Simulation summary

Q: What does DFT (r2SCAN) give for Ti2ZnGa3 (R-3m)?
A: The N(E) within ~0.2 eV of E_F is 0.563 states/eV per atom, the Drude plasma energy ħω_p averaged over directions is 2.586 eV, the in-plane Drude plasma frequency is 2.657 eV, the free-carrier plasma energy in the c direction is 2.438 eV, the ρ × λ (directional average) is 20.88 10⁻¹⁶ Ω m² and the ρλ perpendicular to the c-axis is 20.04 10⁻¹⁶ Ω m².

Q: What does DFT-LDA give for Al4N3As (P3m1) (pressure: 3 GPa)?
A: The N(E) within ~0.2 eV of E_F is 0.137 states/eV per atom.

Task: estimate the M06-SX result for CaSi2 (P6/mmm) (at the lattice parameters of BaSi2).
Answer: N(E) within ~0.2 eV of E_F 0.403 states/eV per atom

Task: estimate the MS1 result for B20 ReSi.
Answer: N(E) within ~0.2 eV of E_F 0.628 states/eV per atom

Task: estimate the DFT-LDA result for Hf4AuSiC2 (P-6m2).
Answer: N(E) within ~0.2 eV of E_F 0.463 states/eV per atom

Q: What does hybrid DFT (HSE06) give for ScCu4In (F-43m)?
A: The N(E) within ~0.2 eV of E_F is 0.070 states/eV per atom.

Task: estimate the DFT (r2SCAN) result for Ga3In2Bi5 (I-4m2) (biaxial ε_∥ = +0.8%, (100) plane).
Answer: N(E) within ~0.2 eV of E_F 0.080 states/eV per atom, elastic strain energy 0.973 meV/atom and mean biaxial stress (tension positive) 0.561 GPa

Task: estimate the DFT (r2SCAN) result for Mo2Ru3Ni (P-6m2).
Answer: N(E) within ~0.2 eV of E_F 0.975 states/eV per atom, spin polarization near E_F -15.71 % and maximum site-projected spin moment 0.642 μ_B

Q: What does hybrid DFT (HSE06) give for Ag4CaSb2 (R-3m)?
A: The N(E) within ~0.2 eV of E_F is 0.101 states/eV per atom.

Task: estimate the MS-B86bl result for AlNiP (P63/mmc) (on the lattice of MgNiP).
Answer: N(E) within ~0.2 eV of E_F 0.523 states/eV per atom and maximum site-projected spin moment 0.000 μ_B

Q: What does DFT (r2SCAN) give for SrLaCu2As2 (P-3m1)?
A: The N(E) within ~0.2 eV of E_F is 0.321 states/eV per atom, the Drude plasma energy ħω_p averaged over directions is 2.456 eV, the in-plane Drude plasma frequency is 2.960 eV, the free-carrier plasma energy in the c direction is 0.755 eV, the ρ × λ (directional average) is 30.44 10⁻¹⁶ Ω m² and the ρλ perpendicular to the c-axis is 21.13 10⁻¹⁶ Ω m².

Q: What does DFT (r2SCAN) give for TiMoPtCu (Pmmm)?
A: The N(E) within ~0.2 eV of E_F is 0.689 states/eV per atom, the mean carrier speed at the Fermi energy is 4.111 10⁵ m/s, the Drude plasma energy ħω_p averaged over directions is 5.510 eV and the ρ × λ (directional average) is 8.761 10⁻¹⁶ Ω m².

Q: What does DFT-LDA give for Mn4InAl (Cmmm)?
A: The N(E) within ~0.2 eV of E_F is 1.015 states/eV per atom.

Task: estimate the hybrid DFT (HSE06) result for NiLi7 (Fm-3m) (at the lattice parameters of NiAg7) (remark: doubtful: the cells may be in different spin or electronic states, so their differences needn't come from the stated change).
Answer: N(E) within ~0.2 eV of E_F 0.380 states/eV per atom

Q: What does hybrid DFT (HSE06) give for Ta5W (Cmmm)?
A: The N(E) within ~0.2 eV of E_F is 0.902 states/eV per atom.

Q: What does DFT-LDA give for Au3Cu (Pm-3m) (biaxial ε_∥ = +1%, (110) plane) (remark: doubtful: the k-mesh, or the interpolation on it, may be too coarse)?
A: The N(E) within ~0.2 eV of E_F is 0.302 states/eV per atom and the mean carrier speed at the Fermi energy is 8.300 10⁵ m/s.